Crystal; Space group; Case; Method; CQ(¹¹B) [MHz]; Spin-up minus spin-down electron count in the atom's Voronoi cell [electrons]
h-boron nitride; P63/mmc; (V_B + N_B) complex, at the measured lattice, charge -2, spin 1/2, about C1 symmetry, nucleus: B with 3 N at 1.43 to 1.48 Å, 2.39 Å from the atom with the most spin; r2SCAN on HSE06 geometries; 3.15; 0.088